Computed values

TiCdSb2 [R3m, rhombohedral] was studied in GGA-PBEsol, where its lattice constant a equals 4.479 Å, its lattice constant c equals 17.78 Å, its density equals 6.513 g/cm³ and its mean distance to the nearest neighbour equals 2.748 Å.
Within GGA-PBE, Mn2Co2N [Cmmm] is found to have a density of states within about 0.2 eV of the Fermi level of 0.704 states/eV per atom and a largest spin moment on one atom of 2.500 μB.
Within GGA-PBE, Co9Hf5As7 [Amm2, orthorhombic] is found to have a formation energy of -0.6 eV per atom.
Within GGA-PBEsol, Bi2Ag2Au [Cmce, orthorhombic] (+1.2% biaxial strain in the (100) plane) is found to have an energy relative to the unstrained cell of 2.299 meV/atom and a mean in-plane stress, positive in tension of 1.256 GPa.
Within PBE+D3(BJ), MoTaSe4 [P-6m2, hexagonal] (remark: without LO-TO splitting) is found to have a highest zone-center phonon of 335 cm⁻¹.
WO2 [P42/mnm, tetragonal] (on the lattice of SnO2) was studied in GGA-PBEsol (remark: without LO-TO splitting), where its highest zone-center phonon equals 582 cm⁻¹.
Within LDA, VCrO4-III (remark: doubtful: it includes the strain energy of another functional's geometry) is found to have a formation energy of -2.4 eV per atom.
Within GW (G0W0@PBE), rhombohedral WS2 is found to have a calculated smallest direct gap of 2.407 eV. Measurements on it find a smallest direct gap of 2.06 eV (3R, 77 K, A exciton transition energy, exciton binding not added).